Computed values

Task: estimate the DFT-HSE06 result for In8P7N [#156] (remark: doubtful: it includes the strain energy of another functional's geometry).
Answer: alloy formation enthalpy from the P63mc parent compounds InN and InP 51.21 meV per atom